Simulation summary

BaAgAu3 [Cmcm] was studied in r²SCAN, where its unscreened Drude plasma energy equals 3.32 eV, its minimum Drude plasma frequency over polarization directions equals 1.88 eV, its −ε$_1$/ε$_2$ at 633 nm equals 0.28, its opaque-surface solar absorptance α$_{sol}$ equals 43 %, its visible transmittance T$_{vis}$ at a film thickness of 10 nm equals 33 % and its spectral extent of optical hyperbolicity equals 0.16 eV. monoclinic Mg$_3$Rh$_2$Zn$_4$ [#12] was studied in r²SCAN, where its unscreened Drude plasma energy equals 4.82 eV, its minimum Drude plasma frequency over polarization directions equals 4.51 eV, its lowest bulk plasmon energy equals 14.58 eV, its −ε$_1$/ε$_2$ at 633 nm equals 0.03, its opaque-surface solar absorptance α$_{sol}$ equals 41 % and its visible transmittance T$_{vis}$ at a film thickness of 10 nm equals 26 %.